Computed values

Br₆RuSe₂ (C2/m) was studied in r2SCAN+rVV10, where its closest Se–Br contact distance equals 2.36 Å, its closest Ru–Se contact distance equals 2.40 Å and its closest Ru–Br contact distance equals 2.56 Å. C₃₂H₂₄N₂O₂ (C2) was studied in r2SCAN+rVV10, where its closest C–H contact distance equals 1.08 Å, its closest C–O contact distance equals 1.23 Å, its closest C–N contact distance equals 1.36 Å and its nearest-neighbour spacing d(C–C) equals 1.38 Å. AsGeTi (P4/nmm) was studied in r2SCAN, where its nearest-neighbour spacing d(Ge–Ge) equals 2.51 Å and its closest Ti–As contact distance equals 2.67 Å. Within r2SCAN, LaMoO₄Cl (lanthanum chloride molybdate) (C2/m) is found to have a closest Mo–O contact distance of 1.75 Å, a closest La–O contact distance of 2.45 Å and a closest La–Cl contact distance of 2.86 Å. Within r2SCAN+rVV10, C₁₈H₈S₆ (P2₁/c) is found to have a closest C–H contact distance of 1.08 Å, a nearest-neighbour spacing d(C–C) of 1.35 Å and a closest C–S contact distance of 1.72 Å. Within r2SCAN+rVV10, C₂₁H₁₅BrN₂S (P1̄) is found to have a closest C–H contact distance of 1.08 Å, a closest C–N contact distance of 1.31 Å, a nearest-neighbour spacing d(C–C) of 1.37 Å, a closest C–S contact distance of 1.72 Å and a closest C–Br contact distance of 1.87 Å. Within r2SCAN, the copper titanium sulfide Cu₃Ti₃S₈ (R3̄m) is found to have a closest Cu–S contact distance of 2.24 Å and a closest Ti–S contact distance of 2.42 Å. C13H18N2O (P21) was studied in r2SCAN+rVV10, where its closest H–N contact distance equals 1.02 Å, its closest C–H contact distance equals 1.08 Å, its closest C–O contact distance equals 1.24 Å, its closest C–N contact distance equals 1.34 Å and its nearest-neighbour spacing d(C–C) equals 1.39 Å. Cu2HfSeS2 (C2/m) was studied in r2SCAN, where its closest Cu–S contact distance equals 2.28 Å, its closest Cu–Se contact distance equals 2.38 Å and its closest Hf–S contact distance equals 2.42 Å. Within r2SCAN, the Mg-Co-Ni-Zn compound Mg₂CoNi₂Zn₅ (P4/mbm) is found to have a closest Ni–Zn contact distance of 2.38 Å, a closest Mg–Ni contact distance of 2.51 Å and a closest Co–Zn contact distance of 2.62 Å. CsRh5S8 (C2/m) was studied in r2SCAN, where its closest Rh–S contact distance equals 2.31 Å and its closest Cs–S contact distance equals 3.42 Å. Within r2SCAN, CuTa₂O₆ (copper(II) tantalate) (C2/m) is found to have a closest Ta–O contact distance of 1.80 Å and a closest Cu–O contact distance of 1.89 Å. Gd4N2SeS2 (C2/m) was studied in r2SCAN, where its closest Gd–N contact distance equals 2.17 Å, its closest Gd–S contact distance equals 2.75 Å and its closest Gd–Se contact distance equals 2.91 Å. Ta2VSe4 (C2/m) was studied in r2SCAN, where its closest Ta–Se contact distance equals 2.56 Å and its closest V–Se contact distance equals 2.56 Å. the Sc-Zn compound ScZn₅ (C2/m) was studied in r2SCAN, where its nearest-neighbour spacing d(Zn–Zn) equals 2.51 Å and its closest Sc–Zn contact distance equals 2.87 Å. Within r2SCAN+rVV10, ClH₂K₃ (P3̄m1) is found to have a closest K–H contact distance of 2.86 Å and a closest K–Cl contact distance of 3.07 Å. the cerium thorium oxide Ce₂Th₃O₉ (I4̄m2) was studied in r2SCAN+U, where its closest Ce–O contact distance equals 2.28 Å and its closest Th–O contact distance equals 2.35 Å. Within r2SCAN, BGe₂Pt₈ (C2/m) is found to have a closest Pt–B contact distance of 2.10 Å and a closest Pt–Ge contact distance of 2.43 Å. Within r2SCAN+U+rVV10, Co(H₂PO₂)Cl·H₂O (Pbca) is found to have a closest H–O contact distance of 0.97 Å, a closest H–P contact distance of 1.40 Å, a closest P–O contact distance of 1.52 Å, a closest Co–O contact distance of 2.06 Å and a closest H–Cl contact distance of 2.34 Å. Ba3Cu2Al2F16 (P21) was studied in r2SCAN+U, where its closest Al–F contact distance equals 1.77 Å, its closest Cu–F contact distance equals 1.86 Å and its closest Ba–F contact distance equals 2.60 Å. YbAl2Cl8 (I41/acd) was studied in r2SCAN+rVV10, where its closest Al–Cl contact distance equals 2.14 Å and its closest Yb–Cl contact distance equals 2.78 Å. the chromium tantalum oxide Cr₂TaO₆ (P3̄1m) was studied in r2SCAN+U, where its closest Cr–O contact distance equals 1.94 Å and its closest Ta–O contact distance equals 2.00 Å. La₆SeSi₂Te₃ (C2/m) was studied in r2SCAN+rVV10, where its closest La–Si contact distance equals 2.98 Å, its closest La–Se contact distance equals 3.10 Å and its closest La–Te contact distance equals 3.25 Å. the palladium selenide Pd₂Se₃ (C2/m) was studied in r2SCAN, where its closest Pd–Se contact distance equals 2.37 Å. the Zr-Cu-Al compound Zr₅CuAl₂ (Pbam) was studied in r2SCAN, where its closest Zr–Cu contact distance equals 2.77 Å and its closest Zr–Al contact distance equals 2.89 Å. the Ti-Rh-Ga compound Ti₂Rh₃Ga (P3̄m1) was studied in r2SCAN, where its closest Rh–Ga contact distance equals 2.59 Å and its closest Ti–Rh contact distance equals 2.61 Å. Within r2SCAN, ordered Mg₀.₅Zn₀.₅Rh (Fm3̄m) is found to have a closest Mg–Rh contact distance of 2.63 Å and a closest Rh–Zn contact distance of 2.63 Å. Within r2SCAN, Cs₂HO₄V (Cmc2₁) is found to have a closest O–H contact distance of 1.20 Å, a closest V–O contact distance of 1.68 Å and a closest Cs–O contact distance of 2.98 Å. the silver manganese chloride AgMnCl₅ (Cc) was studied in r2SCAN+U+rVV10, where its closest Mn–Cl contact distance equals 2.24 Å and its closest Ag–Cl contact distance equals 2.45 Å. Within r2SCAN, TaCo4Cu (F-43m) is found to have a nearest-neighbour spacing d(Co–Co) of 2.34 Å, a closest Co–Cu contact distance of 2.74 Å and a closest Ta–Co contact distance of 2.74 Å. the Fe-Co compound Fe₃Co (P2₁/m) was studied in r2SCAN, where its closest Fe–Co contact distance equals 2.43 Å and its nearest-neighbour spacing d(Fe–Fe) equals 2.46 Å. the Ti-Mn-Ru compound Ti₅Mn₄Ru (P4/mmm) was studied in r2SCAN, where its closest Ti–Mn contact distance equals 2.60 Å and its closest Ti–Ru contact distance equals 2.64 Å.